First-principles data

[PBEsol ΔSCF on r2SCAN+rVV10 geometries] silanol-terminated SiO₂ (α-cristobalite, (101) face) with 4.9 single ≡Si–OH sites per nm², C atom (in C8H24N4O3Ta; bonded to 2 H, N and O) of the adsorbed product of the step O-Ta(NMe2)4* + O3 → O-Ta(NMe2)3(NMeCH2-OOOH)* (earlier: Ta(NMe2)5 binds at O-H and loses NMe2 as HNMe2), θ = 0.61 nm⁻² (remark: its lab check passed, but had no case like this; the product may have lower forms): C 1s core-level binding energy (CLBE, from the surface's pre-adsorption vacuum level, aligned to one measured peak) = 292.13 eV
[PBEsol ΔSCF on r2SCAN+rVV10 geometries] bare Si(100), with buckled dimers (p(2×2)), C atom (bonded to H, 2 C and Pt; one of 2 alike) of intact adsorbed Pt(MeCp)Me3, coverage 0.85 per nm² (remark: its lab check passed, but had no case like this; partly dissociated, with a bond stretched by over 18%; at best metastable, as a reacted form is lower): C 1s core-level binding energy (CLBE, from the surface's pre-adsorption vacuum level, aligned to one measured peak) = 289.69 eV